BeSnPb2Te4 (space group #12) | DFT-PBEsol | mean distance between the beryllium site and the 6 closest atoms 2.772 Å